Calculated properties

formula & system & functional & remark & binding energy to a neighboring Ni vacancy (positive = attractive) [eV] & migration barrier into a neighboring Ni vacancy [eV] \\
\hline
rhodium in place of an nickel atom in amorphous Ni$_{50}$Ta$_{50}$ & site-averaged & PBEsol on r2SCAN geometries & not checked against measurements; a learned potential made the glass; only 2 sites gave a value; sites were chosen for an easy hop of the host's atom & 0.21 & 1.49 \\
tungsten in place of an nickel atom in amorphous Ni$_{60}$Nb$_{40}$ & site-averaged & PBEsol on r2SCAN geometries & not checked against measurements; a learned potential made the glass; only 1 site gave a value; sites were chosen for an easy hop of the host's atom & -0.17 & 0.06 \\